Calculated properties

LaPd2Zn2 (Fmmm); MACE-MPA-0 (machine-learned potential); shear modulus (Hill average): 18.52 GPa; Young's modulus (Hill average): 51.43 GPa; elastic constant C11: 96.57 GPa; elastic constant C12: 53.11 GPa; elastic constant C13: 74.36 GPa; elastic constant C33: 111.7 GPa
Ca2Cu4AlGe3 (C222), Co substituting for Cu (site 2 of 3), 1 in 12; hybrid DFT (HSE06); density of states within about 0.4 eV of the Fermi level: 0.330 states/eV per atom; spin polarisation near the Fermi level: -0.01 %; net spin moment of the cell: 1.964 μB; largest spin moment on one atom: 1.970 μB
PuOBr(100) surface (P4/nmm), 4.0 Å film; DFT-PBEsol; surface energy: 0.49 J/m2
LuB2C (Pbam), neutral C-on-B antisite (next to 2 B and 1 C), 32-atom cell; DFT (r2SCAN); mean outward shift of the defect site's first shell of neighbours: -0.069 Å; largest shift of a host atom: 0.075 Å
Sc3RhGa2 (P4/mmm), neutral Sc on the Rh site, 24-atom cell; DFT-PBEsol; density of states within about 0.4 eV of the Fermi level: 0.690 states/eV per atom
Pb6CdTe7 (I4/mmm), neutral Cd on the Pb site (site 1 of 3), 28-atom cell; DFT-PBEsol; mean outward shift of the defect site's first shell of neighbours: -0.065 Å; largest shift of a host atom: 0.195 Å
Au4In3Sb (Pmm2), Hg substituting for Au (next to 2 Au, 3 In and 4 Sb), 12.5% Hg; N12 (remark: doubtful); density of states within about 0.4 eV of the Fermi level: 0.382 states/eV per atom
Hf4C3N (P4/mmm); SOGGA; density of states within about 0.2 eV of the Fermi level: 0.183 states/eV per atom
In5Ga2Sn4 (C2/m), neutral In vacancy (9-fold site), 33-atom cell; HISS; density of states within about 0.4 eV of the Fermi level: 0.400 states/eV per atom
BiSbTe3 (P21/m); rev-vdW-DF2; volume: 33.9 Å³/atom
Fe3Al4(100) surface (I4/mmm), 5.9 Å film; DFT-PBEsol; work function: 4.09 eV
La2Rh3ZnSi4 (P-4m2); DFT (r2SCAN); lattice constant a: 4.228 Å; lattice constant c: 9.980 Å
CsAcSSe(11-20) surface (R3m), 6.7 Å film; sX-LDA; ionization potential: 4.31 eV
FeB-type ZrGe(110) surface, 3.4 Å film; BEEF-vdW; density of states within about 0.2 eV of the Fermi level: 0.890 states/eV per atom
CsH4MnO2F4 (C2/c), neutral H vacancy (site 2 of 2), 24-atom cell; LDA+U; calculated gap between filled and empty levels: 1.674 eV
In2Ga2PSb3(11-20) surface (P3m1), 8.7 Å film; HISS+SOC; calculated smallest direct gap: 1.787 eV